Calculated properties

| formula | system | theory | remark | integrated IR absorption intensity per cell, polarised along the surface normal [km/mol] |
|---|---|---|---|---|
| (101)-oriented alpha-cristobalite SiO2 with 4.9 Q3 Si-OH surface sites per nm² | band of the Si-O stretch of O bonded to Hf and Si (mixed with the Si-O stretch of OH bonded to Si; one mode per cell) at the reacting site after the step O-Hf(OMe)3* → O-HfH(OMe)2* + H2C=O (earlier: Hf(OMe)4 monomer binds at O-H and loses OMe as MeOH), supercell cross-section 1.6 nm² | r2SCAN+rVV10 | not checked against measurements; the product may have lower forms | 160 |
| fully passivated Si(100)-2×1 with one NH2 on each dimer atom along one side of the row and one H on each along the other | band of the rock of CH2 bonded to C and N (mixed with the rock of CH3 bonded to C; one mode per cell) at the reacting site after the step N-H* + Hf(NEtMe)4 → N-Hf(NEtMe)3* + HNEtMe, supercell cross-section 1.2 nm² | r2SCAN+rVV10 | not checked against measurements; the product may have lower forms | 0.0 |
| Mo(110) with no preadsorbed species | band of the C-H stretch of CH bonded to two C and two Mo (mixed with the antisymmetric C-H stretch of CH3 bonded to C; one mode per cell) at the reacting site after the step Pt(MeCp)Me3 → Pt(MeCp)Me2* + Me*, supercell cross-section 1.1 nm² | PBEsol | not checked against measurements; other bonds also changed, which the equation doesn't show; the product may have lower forms | 0.1 |
| β-Si3N4(0001) with 6.0 NH2 and 6.0 NH per nm² | band of the rock of CH2 bonded to C and N (mixed with the rock of CH3 bonded to C; the lower in wavenumber of 2 such; one mode per cell) at the reacting site before the step N-Hf(NH2)(NEtMe)2* + NH3 → N-Hf(NH2)2(NEtMe)* + HNEtMe (earlier: Hf(NEtMe)4 binds at N-H and loses NEtMe as HNEtMe, then NH3 replaces the grafted group's NEtMe with NH2, releasing HNEtMe), 1.5 nm² cell | PBEsol | not checked against measurements | 0.0 |